DFT results

When the [Zn(HO2)(H2O)5]⁺ cation in water (octahedral, singlet, ligand bound by 1 O, protonated at O; ligand, in any protonation state: peroxide) is calculated with B3LYP-D4/C-PCM with no outer waters, the O-H bond distance (most positive H) is 0.971 Å, the zero-point energy (ZPE) is 362.8 kJ/mol and the number of atoms directly bonded to the zinc atom is 6.
We ran r²SCAN molecular dynamics on the recoil ejection of NH4 from the surface of rearranged form of amorphous Si3N4 with NH2 and NH, then modified (added HCl: 5.2 per nm²) (kick along the outward normal to the group NH4 as a whole, which has no covalent bonds to the surface and whose N lies 1.01 Å below the highest atom, 1.16 nm² cell at 0 K, one trajectory after a recoil of 5.975 eV) (remark: a learned potential made the glass) and found that its NH4 displacement along the outward normal at t = 6.73 fs is 0.54 Å, its NH4 displacement along the outward normal at t = 13.57 fs is 1.06 Å, its NH4 displacement along the outward normal at t = 20.3 fs is 1.56 Å, its NH4 displacement along the outward normal at t = 26.74 fs is 2.01 Å, its NH4 displacement along the outward normal at t = 34.7 fs is 2.54 Å and its NH4 displacement along the outward normal at t = 42.68 fs is 3.03 Å.
When antisite–interstitial pair (Mo_Si + Si_i) in cubic Mo3Si (Pm-3n) (lowest such form found) is calculated with r²SCAN + dilute-defect thermodynamics (remark: not checked against measurements), the Arrhenius formation energy at 300 °C at exact stoichiometry is 7.70 eV, the E_f^eff (300 °C, 0.2 at.% excess Mo) is 7.22 eV and the E_f^eff (300 °C, 0.2 at.% excess Si) is 8.18 eV.
When an F atom (bonded to 2 Zn of the surface) of reacted ClF3 (split into ClF2 (on In and O) and F (on Zn)) on bare a-InGaZnO4 (coverage 0.86 per nm²) is calculated with PBEsol ΔSCF on r²SCAN+rVV10 geometries (remark: not checked against measurements; one small patch, and a learned potential made the glass; other products may be lower), the ΔE_B(F 1s) vs. the mean for inequivalent Cl-bound F in ClF3(g) is -3.40 eV.
We ran rev-vdW-DF2//r²SCAN+rVV10 on InMe3 adsorbed on hydroxylated wurtzite ZnO(0001), with 5.6 bridging OH per nm² (coverage 0.92 per nm², reacted: split into InC2H6 (on O) and CH3 (on Zn), 1 In-C bond opened) (remark: not checked against measurements; the slab has an unscreened polarization field; other products may be lower) and found that its reactive adsorption energy relative to the gas-phase molecule (negative = exothermic) is -1.96 eV.
When the gas-phase ion-pair formation e⁻ + RhCp(SMe2) → RhCp⁻ + Me2S⁺ + e⁻ is calculated with PBE0-D3(BJ)//ωB97X-D3(BJ) (remark: not checked against measurements; a ground state's spin is unsure), the thermodynamic threshold energy at 0 K is 9.18 eV.
When single Ta atom on freestanding monolayer 1H-WS2 with one W and its six coordinating S atoms removed is calculated with rev-vdW-DF2 on r²SCAN+rVV10 geometries (remark: not checked against measurements; the empty opening is metastable; leaving the opening costs more), the permeation barrier across the sheet, referenced to the landing site is 0.34 eV.
When Y,Ce-codoped polar orthorhombic (Pca2_1) HfO2 with Y on 12.5% and Ce on 6.25% of the cation sites and compensating vacancies on 3.12% of the O sites (stress-free, one quasi-random Hf26Y4Ce2O62 cell, uniform polarization reversal with oxygen crossing the cation planes, through Pbcm) is calculated with r²SCAN (remark: the same calculation in r2SCAN+rVV10 missed its lab check; the polar phase is strongly distorted; real films switch at far lower fields), the E_c,int from the path's maximum slope, forward direction is 26.4 MV/cm and the intrinsic switching field from the maximum slope of the energy path, backward is 25.0 MV/cm.
When the gas-phase protolysis Rh(cod)Cp + HI → Rh(cod)I + CpH (cod: 1,5-cyclooctadiene) is calculated with ωB97M-V//ωB97X-D3(BJ), the Eckart κ(T) for the highest transition state at T = 100 °C is 1, the Eckart κ(T) for the highest transition state at T = 200 °C is 1, the Eckart κ(T) for the highest transition state at T = 300 °C is 1 and the Eckart κ(T) for the highest transition state at T = 400 °C is 1.
We ran DD-RSH-CAM on interstitial cobalt (Co_i) in c-BP (remark: a lower state may be missing; a further charge may be stable; this method missed its lab check) and found that its q_max (stable charge states) is 1 e and its lowest stable defect charge state is 0.00 e.
When zinc incorporated on the gallium sublattice (Zn_Ga) in beta-Ga2O3 (tetrahedral Ga site, charge -1, no free-carrier scattering, 1e20 defects/cm³, averaged over directions) is calculated with HSE06 (partly with r²SCAN force constants) + T-matrix and Boltzmann transport (remark: the same calculation in r2SCAN missed its lab check on dopants that give free carriers; the defect's scattering is probably a little low), the lattice thermal conductivity at 300 K with a boundary scattering length of 20 nm is 5.39 W m⁻¹ K⁻¹, the lattice thermal conductivity at 300 K with a boundary scattering length of 100 nm is 8.59 W m⁻¹ K⁻¹ and the lattice thermal conductivity at 300 K with a boundary scattering length of 1000 nm is 12.9 W m⁻¹ K⁻¹.
We ran ωB97M-V/C-PCM//B3LYP-D4 on H3O⁺-mediated Al–O bond hydrolysis in AlF2(H2O)–OAl(OH)2(H2O) (Al2O3 cluster model) in aqueous solution (3 further explicit waters, etchant at 1 mol/L, hydrolysis) (remark: this method missed its lab check; includes the metal's uptake of water; the metal may hold too few waters; forms with a further bridge, which can be much lower, were left out) and found that its ΔG(separated reactants → reactant complex) at 25 °C is -45.4 kJ/mol, its Gibbs energy of the activated complex for aluminum–oxygen bond rupture minus that of the isolated reactants at 25 °C is 15.3 kJ/mol and its Gibbs energy ΔG of the post-reactive complex relative to the reactants at infinite separation (25 °C) is -17.1 kJ/mol.
When the band of the Ge-Si stretch of SiH2 bonded to C and Ge (one mode per cell) at the reacting site after the step SiH3CH3(g) → SiH2CH3* + H* (at neighbouring atoms of two dimers in one row (bare Ge and bare Ge)) on clean Si(001)-2×1 (2.4 nm² cell) is calculated with GGA-PBEsol (remark: not checked against measurements; the product may have lower forms; rough, from few k-points), the in-plane infrared intensity I_x + I_y per cell is 1.7 km/mol.
When the reaction CH3C(CH)(O)C(CH)CH2* → CH3C(O)C(CH)CH2* + CH* on Ru(10-11) is calculated with harmonic transition-state theory on rev-vdW-DF2 (remark: this method missed its lab check on barriers), the base-10 logarithm of the forward reaction rate constant in s⁻¹ at 200 °C is 8.4, the base-10 logarithm of the forward reaction rate constant in s⁻¹ at 300 °C is 9.3, the base-10 logarithm of the forward reaction rate constant in s⁻¹ at 400 °C is 9.9 and the log10 k_b (s⁻¹ per site, unit coverages) at 300 °C is -5.2.
When interstitial hydrogen next to chlorine incorporated on the carbon sublattice (H_i–Cl_C) in 4H-SiC (4H polytype, charge +1, spin 1/2, on the quasi-cubic site of C, about C1 symmetry, nucleus: Si with 3 C at 1.83 Å, 1 Cl at 2.51 Å and 2 Si at 2.61 to 2.62 Å, with the most spin) is calculated with HSE06, the integrated spin magnetization in the atom's Voronoi volume is 0.347 electrons, the local s-channel spin population (PAW-sphere projection) is 0.017 electrons, the p-projected spin magnetization within the atom's PAW sphere is 0.148 electrons and the d-orbital spin population in the atom's PAW sphere is 0.012 electrons.
We ran r²SCAN+rVV10 on Ga-substituted wurtzite Al0.75Sc0.25N (8.33% cation-site substitution) ((0001) film at +3% biaxial strain, one quasi-random Al32Sc12Ga4N48 cell, lowest unconstrained path found for polarization reversal in 48 formula units) (remark: not checked against measurements) and found that its switching barrier E_b is 56.5 meV per formula unit.
When O at the Cu/β-Si3N4 coincidence phase boundary, (111) plane of Cu against (0001) plane of β-Si3N4 (one solute atom per 0.50 nm², matched at 9:1 surface cells, rotated by 0°, Si3N4 strained by -0.3% and -0.3%) is calculated with r²SCAN (remark: this method missed its lab check; an idealized interface, with no sites tried inside the Si3N4; the conductor would break within itself first; the fracture surfaces are metastable; includes a transfer of charge that parted faces wouldn't have), the Rice-Wang embrittlement energy per solute atom, signed negative for embrittlers and positive for cohesion enhancers, solute ending up on the Si3N4 fracture surface is 2.10 eV and the solute effect on work of separation, ΔW_sep per unit area, solute on the Si3N4 cleavage surface is 0.68 J/m2.
When one K atom on free-standing monolayer 1H-MoS2 with three empty S columns about one ring is calculated with RPBE on r²SCAN+rVV10 geometries (remark: the same calculation in r2SCAN+rVV10 missed its lab check), the E_b at the lowest-energy site, relative to the free atom (positive = bound) is 2.89 eV, the E_TS (through-sheet penetration, free atom = 0) is 3.01 eV, the most favorable site energy, adatom on the perfect sheet as reference is -1.67 eV and the energy relative to an adatom on the pristine sheet at the transition state for passing through is 4.23 eV.
We ran r²SCAN on antimony incorporated on the lanthanum sublattice (Sb_La) in hexagonal La2O3 (P-3m1) and found that its nearest-neighbor Sb-O distance (charge state +2) is 2.01 Å, its Sb off-site displacement, q = +2 is 0.23 Å, its nearest-neighbor Sb-O distance (charge state 0) is 2.06 Å and its Sb off-site displacement, q = 0 is 0.20 Å.
When the gas-phase dissociative electron attachment e⁻ + TiEt → Ti⁻ + C2H5 is calculated with PBE0-D3(BJ)//ωB97X-D3(BJ) (remark: not checked against measurements), the thermodynamic threshold energy at 0 K is 1.81 eV.
We ran B2GP-PLYP-D3(BJ)//ωB97X-D3(BJ) on the gas-phase dissociative ionization e⁻ + n-C3F7OCH3 → CF3CF2CF2OCH2⁺ + H + 2 e⁻ (parent molecule: heptafluoropropyl methyl ether) (remark: this method's mean absolute error is over its lab check's limit) and found that its thermodynamic threshold energy at 0 K is 12.24 eV.
When the reaction H2 → H* + H* on bare C54-TiSi2(001) slab (1.57 nm² cell, gas at 10 Pa) is calculated with transition-state theory on r²SCAN+rVV10 (remark: this method missed its lab check on barriers; the slab has a lower form), the Arrhenius activation energy of the surface reaction starting from the adsorbed state at 250 °C is 0.27 eV, the log₁₀ of the Arrhenius prefactor for the surface reaction starting from the adsorbed state, in s⁻¹, at 250 °C is 12.5, the decadic logarithm of the rate coefficient in s⁻¹ for reaction out of the adsorbed state at 250 °C is 9.8, the lg(k_rev/s⁻¹), T = 250 °C is 9.1 and the lg of the reactive collision probability at the surface at 250 °C is -1.7.
When gaseous Sb(OMe)2⁺ (singlet, cation of: dimethoxoantimony) is calculated with ωB97X-D3(BJ), the ZPE is 2.299 eV.
When an N atom (in C10H31N5Ta; bonded to H, 2 C and Ta) of reacted Ta(NMe2)5 (turned into C10H31N5Ta (with H from the slab, on O)) on α-cristobalite SiO2(101) with 4.9 single silanols per nm² (coverage 0.61 per nm²) is calculated with HSE06 ΔSCF on r²SCAN+rVV10 geometries (remark: its lab check passed, but had no case like this; other products may be lower), the N 1s binding energy (referenced to the vacuum level of the adsorbate-free surface, calibrated to one measured line) is 405.21 eV.
We ran LDA on perovskite SrTiO3 with 3 Ba for Sr in 4 formula units (lowest arrangement found, (111) film at -2% biaxial strain, space group Pm, pseudocubic axes a ≤ b ≤ c) (remark: the same calculation in r2SCAN+rVV10 missed its lab check; functionals disagree on how polar it is; for one orientation of the dopants; the cell is polar, so this may be a frozen ferroelectric's response; r2SCAN+rVV10 missed a lab check of how strain shifts anatase's soft mode; omits the quantum motion that keeps real SrTiO3 non-polar) and found that its polar soft-mode frequency ω_SM along a is 80 cm⁻¹, its soft phonon frequency for polarization along b is 80 cm⁻¹, its c-axis soft-mode frequency is 80 cm⁻¹, its soft-mode share of the a-axis lattice permittivity is 0.26, its soft-mode fraction of the ionic dielectric constant along b is 0.32 and its soft-mode dielectric strength normalised to the sum over all polar phonons (E ∥ c) is 0.32.
We ran HSE06 ΔSCF on r²SCAN+rVV10 geometries on a surface Hf atom (bonded to 7 O; 1.9 Å below the surface's top heavy atom; one of 3 alike) of hydroxylated monoclinic HfO2(-111), with 2.3 terminal OH and 2.3 bridging OH per nm² (remark: its lab check passed, but had no case like this; its calibration, in a metal, may not carry over; less sure for a transition metal in a compound) and found that its Hf 4f7/2 core-electron binding energy (CEBE) relative to vacuum after calibration to a single measured line is 21.26 eV.
We ran LAK on r²SCAN geometries on a Zn atom (bonded to 4 O; 3.97 Å from the defect) at an O vacancy holding one H (charge +1; as H on metal; the missing O was bonded to 1 Ga and 3 Zn; nearest metals Zn at 1.5 Å, Zn at 2.1 Å, Zn at 2.1 Å, Ga at 2.4 Å and Zn at 3.4 Å) in gallium zinc oxide (amorphous, 1 Ga per 5 Zn) (remark: such values missed their lab check; a learned potential made the glass) and found that its ⁶⁷Zn C_Q is 11.4 MHz.
We ran optB88-vdW//rev-vdW-DF2 on the surface reaction MoOCl4_ads → MoOCl3_ads + Cl_ads on Mo(110) with 10.7 × 10¹⁴ cm⁻² of preadsorbed Si (1.12 nm² cell) (remark: the same calculation in rev-vdW-DF2 missed its lab check on clean surfaces' barriers; the surface itself rearranges; an adsorbed state may be short-lived; it may split as it lands; a ligand has nearly left the adsorbed molecule) and found that its E_TS − E_IS, with the adsorbed reactant as initial state is 0.30 eV.
When interstitial sodium (Na_i) in orthorhombic ordered Hf0.5Zr0.5O2 (Cmmm) is calculated with r²SCAN, the QTAIM charge of the Na atom with the defect in the +1 charge state is 0.82 e.
We ran rev-vdW-DF2 on the reaction Ta((CH3)3CN)(N(CH3)2)3(NH)* + H* → Ta((CH3)3CN)(N(CH3)2)2(NH)* + HN(CH3)2* on N-terminated ε-TaN(10-11) (remark: this method missed its lab check; a much lower path may exist) and found that its energy barrier measured from the isolated adsorbed reactants is 2.53 eV.
When the reaction Si3H8* → SiH3SiH2SiH2* + H* on Si-terminated ZrSi2(021) (axes c < a < b) is calculated with rev-vdW-DF2 (remark: this method missed its lab check), the transition-state level on the energy profile, with the gas-phase reactant as zero is -0.64 eV.
When La-doped polar orthorhombic (Pca2_1) Hf0.5Zr0.5O2 with La on 6.25% of cation sites, compensating vacancies on 1.56% and uncompensated vacancies on 1.56% of the O sites (stress-free, one quasi-random Hf15Zr15La2O62 cell, single domain, axis 1 the long one and 3 along the polarization as counted from fluorite) is calculated with r²SCAN (remark: not checked against measurements), the piezoelectric coefficient e33 is -1.49 C/m², the piezoelectric coefficient e31 is -1.82 C/m², the piezoelectric coefficient e32 is -1.76 C/m², the piezoelectric coefficient e15 is -0.34 C/m² and the piezoelectric coefficient e24 is 0.58 C/m².